DFT results

Crystal & Symmetry & Case & Functional & Remark & Direct multiphonon capture cross-section at 300 K (hole capture at charge 0) [cm²] \\
\hline
β-Si3N4 & P63/m & C on Si's site next to Ti on Si's site, net spin 1 μB at charge +1 and 0 μB at charge 0, in a metastable form at charge 0 & DD-r2SCAN + one-dimensional multiphonon theory with HSE06 coupling & such values missed their lab check badly, and real capture can be far faster & 4.4e-16 \\